{"formula": "LaOBr", "sg": "P4/nmm", "xc": "DFT (PBEsol)", "remark": "without LO-TO splitting", "ω_max(Γ) [cm-1]": 444}
{"formula": "MgBe4SSe4", "sg": "No. 119", "xc": "DFT (PBEsol)", "calculated energy band gap [eV]": 2.39}
{"formula": "Sr2PdH4", "sg": "No. 139", "xc": "DFT (LDA)", "remark": "doubtful: it includes the strain energy of another functional's geometry", "enthalpy of formation [eV per atom]": -0.65}
{"formula": "NbPtCu4", "sg": "No. 216", "case": "+1.6% biaxial strain in the (110) plane, other dimensions held", "xc": "DFT (PBEsol)", "remark": "without LO-TO splitting", "ω_max(Γ) [cm-1]": 365}
{"formula": "Pd2AuCu3", "sg": "No. 123", "xc": "BEEF-vdW", "average volume per atom [Å^3/atom]": 14.5}
{"formula": "FeCo5", "sg": "No. 189", "xc": "MEAM (force field)", "remark": "without LO-TO splitting", "ω_max(Γ) [cm-1]": 288}
{"formula": "BaMgIn3", "sg": "No. 119", "case": "+1% biaxial strain in the (001) plane, other dimensions held", "xc": "hybrid DFT (HSE06)", "remark": "without LO-TO splitting", "ω_max(Γ) [cm-1]": 186}
{"formula": "Rb2LiTlCl6", "sg": "No. 225", "xc": "HSEsol+SOC", "calculated lowest direct bandgap [eV]": 2.789}